Simulation summary

compound	case	theory	remark	vertical PL energy, conduction band electron captured by the defect at q = 0 [eV]	vertical optical transition energy for electron ionization at q = -1 [eV]	vertical luminescence energy for valence-band hole capture, initial defect charge -1 [eV]	vertical photoionisation energy for hole release from charge state 0 [eV]
zinc-blende Si$_{0.5}$Ge$_{0.5}$	germanium-site vacancy paired with a gallium-on-silicon substitution, ordered alloy, total magnetic moment 1 μB for q = 0 and 2 μB for q = -1	DD-r2SCAN	the same atoms are lower as another defect; the spin is unsure; such values missed their lab check	0.54	0.81	0.29	0.56